| crystal | case | theory | remark | activation barrier (from the adsorbed state) [eV] | transition-state energy (relative to the separated reactants) [eV] |
|---|---|---|---|---|---|
| amorphous Ta₂O₅ with 4.7 OH per 100 Å² of surface | reaction OH* + BuSH → SBu* + H2O (BuSH = butanethiol), 1.27 nm² supercell | r2SCAN+rVV10 | this method missed its lab check on barriers; a lower path may exist; one patch of a glass that a learned potential made; the slab has a lower form | 1.09 | -0.17 |
| methyl-terminated amorphous SiO₂ with residual OH (2.8 Si-CH₃ and 1.4 OH per nm²), a model of SiOCH | reaction RuCpEt(CO)2 → Ru(C5H5)Et(CO)* + CO (RuCpEt(CO)2 = dicarbonyl(cyclopentadienyl)(ethyl)ruthenium), 1.45 nm² supercell | rev-vdW-DF2//r2SCAN+rVV10 | r2SCAN+rVV10 missed its lab check on barriers; one patch of a glass that a learned potential made; the slab may have a lower form | 2.09 | 1.39 |